Computed values

Q: What does PBEsol give for Ge3Nb4Ni4Si (I4mm, No. 107) (uniaxial [110] strain of +0.75%)?
A: The mean atomic volume is 14 A^3/atom.